First-principles data

Y2AlN3 [Immm], +0.8% (010) biaxial strain / HISS / calculated smallest direct gap: 2.911 eV
Sr4SeTe2S [Cmmm] / r2SCAN+rVV10 / mean electron mass: 0.35 m_e
Al2WMo [P4mm] / HSEsol / calculated band gap: 0.00 eV
aluminium niobate [F-43m] / DFT-LDA / volume: 23.5 Å³/atom
FeCoSi2 [P4/mmm] / r2SCAN meta-GGA / volume: 10.3 Å³/atom
W2MoSi2C5 [P3m1] / rSCAN / density of states within about 0.2 eV of the Fermi level: 0.384 states/eV per atom
Ba2SiGe [Amm2] / r2SCAN meta-GGA / volume: 32.3 Å³/atom
Ru3Rh2Al5 [P2/m] / MACE-MPA-0 (machine-learned potential) (remark: without LO-TO splitting) / top optical phonon: 335 cm-1